Calculated properties

compound & symmetry & functional & calculated smallest direct gap [eV] \\
\hline
ZrHf$_{2}$S$_{3}$Se$_{3}$ & No. 156 & r2SCAN+D3(BJ) & 1.219 \\
K$_{4}$ZnSb$_{2}$ & R$\bar{3}$m & hybrid DFT (HSE06) & 1.487 \\
Ca$_{3}$SSe$_{2}$ & No. 71 & DFT (LDA) & 2.621 \\
PbTiF6 & Fm-3m & DFT (r2SCAN) & 4.215 \\